Simulation summary

monoclinic Ca2TiWO6 (P21/c) by r2SCAN+U+rVV10 => net magnetic moment μ 0.0 μB/atom
orthorhombic Sr3P4 (Fdd2) by r2SCAN+rVV10 => lattice thermal conductivity along the a axis at room temperature from the Boltzmann transport equation with r2SCAN 2.78 W m-1 K-1, lattice thermal conductivity along the b axis at room temperature (BTE, r2SCAN) 2.32 W m-1 K-1, c-axis lattice thermal conductivity at room temperature from the Boltzmann transport equation with r2SCAN 3.00 W m-1 K-1, Λ_50 at room temperature (phonon BTE, r2SCAN) 46.5 nm, r2SCAN-BTE orientationally averaged lattice thermal conductivity at room temperature in the isotopically pure limit 2.70 W m-1 K-1, 4ph scattering rate Γ_4ph normalised by the total rate for heat-carrying modes at room temperature (BTE with r2SCAN force constants) 4.9 %